The (11-21) surface of HfFeGe [P-62m] (ending in 2 Ge over 2 Hf) was studied in r2SCAN, where its work function φ equals 4.46 eV.
Within r2SCAN, a (110)-oriented surface of ZnRh₃Mg₂ [No. 65] (Mg termination above Rh and Zn) is found to have a work function φ of 3.69 eV.